Computed values

Q: What does transition-state theory with Eckart tunneling on ωB97M-V//ωB97X-D3(BJ) give for the gas-phase insertion Pt(CH3)2(cod) + SiF2 → Pt(SiF2CH3)(CH3)(cod) (cod: 1,5-cyclooctadiene) (remark: this method missed its lab check on rates; overstated, as the saddle lies below the reactants; may be far slower at low pressure)?
A: The log₁₀ of the rate coefficient in cm³ molecule⁻¹ s⁻¹ at 100 °C in the high-pressure limit is -12.5, the log₁₀ of the rate coefficient in cm³ molecule⁻¹ s⁻¹ at 200 °C in the high-pressure limit is -13.2, the log₁₀ of the rate coefficient in cm³ molecule⁻¹ s⁻¹ at 300 °C in the high-pressure limit is -13.5 and the log₁₀ of the rate coefficient in cm³ molecule⁻¹ s⁻¹ at 400 °C in the high-pressure limit is -13.8.